Within r2SCAN, a neutral vacant potassium site (Va(K)) in K2Y4Cu4Se9 (C2/m) (simulation box of 38 atoms) is found to have a mean outward shift of the defect site's first shell of neighbours of -0.002 Å and a largest shift of a host atom of 0.136 Å.
Within rev-vdW-DF2, the (010) face of Y2S3 (Pnma) (7.7 Å thick) is found to have an ionization potential of 6.1 eV.
Within MACE-MPA-0 (machine-learned potential), Ba2ZnNSb (P21/m) is found to have an elastic Debye temperature of 203.0 K.
Within PBEsol, a neutral Au-on-Al antisite in MnAu2Al (P63/mmc) (32-atom cell) is found to have a density of states within about 0.4 eV of the Fermi level of 0.369 states/eV per atom, a spin polarisation near the Fermi level of -16.80 % and a largest spin moment on one atom of 4.120 μB.
Mg7Zn2Al2 (C2/m) was studied in HSE06, where its density of states within about 0.4 eV of the Fermi level equals 0.301 states/eV per atom.
The (10-10) surface of TiMoSi (P-62m) (5.9 Å film) was studied in PBEsol, where its work function equals 4.3 eV.
A neutral vacant yttrium site (Va(Y)) in Mg3Y3RhCuZn (P3) (27-atom simulation cell, with respect to the elemental phases) was studied in MACE-MPA-0 (machine-learned potential), where its formation energy equals 2.6 eV.
Within vdW-DF2, the (0001) face of Mg2Ga (P63/mmc) (14.4 Å thick) is found to have a work function of 3.8 eV.
PtAu (P63/mmc) was studied in r2SCAN, where its density of states within about 0.4 eV of the Fermi level equals 0.625 states/eV per atom.
Within r2SCAN, a two-dimensional crystal of NiPSe3 (C2/m) (thickness 1 layer) (remark: not the ground state) is found to have a largest spin moment on one atom of 1.367 μB.
The (001) surface of NiCu3 (Pmmn) (12.9 Å film) was studied in HSE12s (remark: doubtful), where its density of states within about 0.2 eV of the Fermi level equals 0.252 states/eV per atom.
Within r2SCAN, the (100) face of ThAu2Si2 (I4/mmm) (6.5 Å thick) is found to have a surface energy of 1.2 J/m2.
The (11-20) surface of Fe2Co (P-6m2) (6.1 Å film) was studied in HSE06, where its magnetic moment equals 2.6 μB/atom.
Sb substituting for P in ZnFePO5 (P-1) (1 in 4) was studied in HISS, where its theoretical gap between filled and empty levels equals 4.508 eV, its net spin moment of the cell equals 0.000 μB and its largest spin moment on one atom equals 4.190 μB.
Within HSE06, the (010) face of Rb2TlBr3 (Immm) (10.1 Å thick) is found to have a mean distance to the nearest neighbour of 3.395 Å, a distance between the film's outermost nuclei of 6.851 Å and a shortest distance between two atoms of 3.307 Å.
The (11-20) surface of Zr4InC2S (P-6m2) (8.4 Å film) was studied in HISS (remark: doubtful: it includes the strain energy of another functional's geometry), where its surface energy equals 2.4 J/m2.
Within vdW-DF2, an aluminum atom occupying a silicon lattice site (Al(Si)) (5-fold site) in La2TiRh4Si3 (C222) (substitution level 1/9) is found to have a density of states within about 0.4 eV of the Fermi level of 0.719 states/eV per atom.
Within LDA (VWN), UWC2 (Pnma) is found to have a density of states within about 0.4 eV of the Fermi level of 0.986 states/eV per atom.
Ca substituting for K in K2HfTaO6 (Fm-3m) (1 in 8) was studied in HISS, where its density of states within about 0.4 eV of the Fermi level equals 0.328 states/eV per atom.
Within PBEsol, a cobalt atom occupying an iron lattice site (Co(Fe)) (site 1 of 2) in TaFe2Pt (I-4m2) (substitution level 1/18) is found to have a lattice constant a of 3.718 Å, a lattice constant c of 7.795 Å, a mean distance from the doped site to its 12 nearest neighbours of 2.664 Å and a change in volume per atom of -0.136 %.
ScTa5Nb10C8 (Pm) (dopants close together) was studied in r2SCAN+SOC, where its density of states within about 0.4 eV of the Fermi level equals 0.419 states/eV per atom.
Within PBEsol, Cs2MoOCl5 (I4mm) is found to have a formation energy of -1.7 eV/atom.
K2PdHg2Cl8 (C2/m) was studied in HSE06, where its volume equals 29 Å³/atom.
Within PBEsol+DMFT, the (0001) face of Mn (P63/mmc) (15.9 Å thick) is found to have a largest lasting moment of a d shell in the paramagnet of 0.664 μB, a largest instantaneous moment of a d shell of 2.267 μB and a mass enhancement of the quasiparticles of 1.642.
Within rMS-RPBEl, a lithium atom occupying a hafnium lattice site (Li(Hf)) in Co2HfSi2 (I4/mmm) (substitution level 1/5) (remark: doubtful: it includes the strain energy of another functional's geometry) is found to have a substitution energy of 2.2 eV.
A tin atom occupying an aluminum lattice site (Sn(Al)) (site 3 of 7) in Al7P2AsSb4 (R3m) (substitution level 1/28) was studied in HSE06, where its theoretical gap between filled and empty levels equals 0.000 eV.
The (100) face of CaPtAuAl2 (P4/nmm) (8.6 Å thick) was studied in PET-OMAD-S (machine-learned potential), where its surface energy equals 1.1 J/m2.
A15 Nb3Si (Pm-3n) was studied in BEEF-vdW, where its density of states within about 0.4 eV of the Fermi level equals 1.097 states/eV per atom.
The (11-20) face of TlSbTeO6 (P312) (5.3 Å thick) was studied in HISS, where its ionization potential equals 7.8 eV.
A palladium atom occupying a silver lattice site (Pd(Ag)) in BaAgIn6 (P4/mmm) (substitution level 1/4) was studied in r2SCAN+D3(BJ)-ATM (remark: doubtful), where its substitution energy equals -1.1 eV.
Within r2SCAN+rVV10, the (110) surface of IrNiCu2 (P4mm) (9.2 Å film) is found to have a surface energy of 2.7 J/m2.
Within PBEsol, Cd substituting for Al in SrAlNbO5 (C2/c) (1 in 4) is found to have a net spin moment of the cell of 1 μB and a largest spin moment on one atom of 0.178 μB.